r²SCAN gives Be₂SeSO₂ in R3m a density of states within about 0.2 eV of the Fermi energy of 0.123 states/eV per atom.
r²SCAN gives BaSrNiWO₆ in F4̄3m (-1.6% uniaxial strain along [001]) a largest local spin magnetic moment μ_spin of 1.694 μ_B, a strain energy Es of 2.055 meV atom⁻¹ and a uniaxial stress (+ tensile, − compressive) of -3.155 GPa.
LDA gives MnFePdNi in Pmmm a magnetic moment of 1.77 Bohr magnetons per atom.
r2SCAN+rVV10 predicts that TiGeSi in Fdd2 has a calculated energy band gap of 0.00 eV.
LDA predicts that 8H-SiC in P6₃mc (+1.6% uniaxial strain along [1-100]) has a conduction-band effective mass of 0.38 mₑ. Experimentally, unstrained SiC (phase not stated) has an electron mass of 0.6 m_e (mean value).
PET-OMAD-S (machine-learned potential) predicts that W₂MoSi₆ in C222 (+1.5% biaxial strain in the (100) plane, other dimensions held) has a minimum optical phonon frequency ω_min at the Γ point (imaginary modes negative) of 136.8 1/cm.
MACE-MPA-0 (machine-learned potential) predicts that RuRhCo₂Al₄ in Pmm2 has a volume of 12.6 Å^3/atom.
PBE predicts that SrSnS₃ in R3m (at 3 GPa) has a unit cell dimension a of 4.008 Å, a length of lattice vector c of 25.17 Å, a ρ_calc of 4.303 g cm⁻³, a mean distance to the closest neighbouring atom of 2.733 Å, a shortest center-to-vertex distance in the Sn coordination polyhedron of 2.621 Å and a longest Sn bond length in the first coordination shell of 2.829 Å.
r²SCAN gives Sc₃AlB in Pm3̄m (at 6 GPa) a volume of 18.9 Å^3/atom.
PET-MAD-S 1.6 (machine-learned potential) predicts that Hg₂PbP₂ in P4̄m2 (remark: without LO-TO splitting) has a top zone-centre optical mode of 198 1/cm.
HSE06@PBE predicts that Cs₂NaAuCl₆ in I4/mmm (-1.2% biaxial strain in the (110) plane) has a calculated energy band gap of 2.12 eV.
PET-OMAD-S (machine-learned potential) predicts that Sn9Si in R3m has a Voigt–Reuss–Hill shear modulus of 18.15 GPa, a Young's modulus E in the Hill approximation of 47.61 GPa, an elastic stiffness coefficient c11 of 68.72 GPa, an elastic stiffness coefficient c12 of 28.46 GPa, an elastic stiffness coefficient c13 of 27.61 GPa and an elastic stiffness coefficient c33 of 74.61 GPa.
HSE06 gives a 2D slab of YNbN₂Br₂ (remark: doubtful) a conduction band minimum below the vacuum level of 5.63 eV.
WC predicts that a 2D slab of Zn₂SSe has a minimum optical phonon frequency ω_min at the Γ point (imaginary modes negative) of 62.60 1/cm.
r²SCAN predicts that InSc₃N₄ in P4/mmm has a calculated energy band gap of 0.76 eV.
LDA predicts that Sn₂GeSiO₈ in Cmm2 (remark: doubtful: it includes the strain energy of another functional's geometry) has a ΔHf of -2.19 eV/atom.
PBE+D3(BJ) predicts that InGaSeTe in P6̄m2 has a compression modulus of 28 GPa.
r2SCAN+rVV10 predicts that NiAg₃ in Pm3̄m (remark: doubtful: it includes the strain energy of another functional's geometry) has a ΔHf of 0.23 eV/atom.
SevenNet-0 (machine-learned potential) gives LiHTaNbO₆ in R3 (remark: without LO-TO splitting) a top zone-centre optical mode of 1286 1/cm.
PBEsol predicts that AgPO₃ in R3̄c has a ΔHf of -0.81 eV/atom.
PBEsol predicts that Ga4NPAs2 in P-42m (Imm2 order with 100% unlike pairs) has a ΔHf of -0.22 eV/atom.
PBE gives PbSrTi₂O₆ in P4mm (remark: doubtful) a length of lattice vector c of 8.182 Å.
SevenNet-l3i5 (machine-learned potential) gives CdHgSTe in P3m1 (-1% biaxial strain in the (0001) plane) a strain energy Es of 1.237 meV atom⁻¹ and an average in-plane stress (tensile positive) of -0.633 GPa.
PW91 gives Hg₂TiO₄ in I4/mmm (remark: doubtful: it includes the strain energy of another functional's geometry) a ΔHf of -1.31 eV/atom.